{"formula": "orthorhombic HfO4Sn", "sg": "No. 30", "case": "(0 1 0) surface, slab thickness = 4.9 Å", "xc": "DFT (PBE)", "surface energy [J/m²]": 1.65}
{"formula": "trigonal N2TaW", "sg": "No. 156", "case": "(11-20) surface, slab thickness = 9.1 Å", "xc": "PET-OMAD-S (machine-learned potential)", "surface energy [J/m²]": 1.42}
{"formula": "Cu2NI", "sg": "C2", "case": "(100) surface, 4.7 Å film", "xc": "DFT (PBEsol)", "surface energy [J/m²]": 0.46}
{"formula": "orthorhombic ZnGeN2", "sg": "Pna21", "case": "(100) surface, 8.2 Å film", "xc": "DFT (PBEsol)", "surface energy [J/m²]": 1.73}
{"formula": "TaNbN", "sg": "P4/nmm", "case": "(100) surface, 7.9 Å film", "xc": "DFT (PBE)", "surface energy [J/m²]": 2.38}
{"formula": "cubic Co3Fe", "sg": "No. 221", "case": "(1 1 1) surface, slab thickness = 6.0 Å", "xc": "LDA (VWN)", "remark": "doubtful: it includes the strain energy of another functional's geometry", "surface energy [J/m²]": 2.76}
{"formula": "trigonal Ag2AlGaO4", "sg": "No. 164", "case": "(11-20) surface, slab thickness = 7.4 Å", "xc": "SevenNet-l3i5 (machine-learned potential)", "surface energy [J/m²]": 0.91}
{"formula": "rhombohedral CSiV2", "sg": "No. 166", "case": "(11-20) surface, slab thickness = 8.6 Å", "xc": "r2SCAN meta-GGA", "surface energy [J/m²]": 2.31}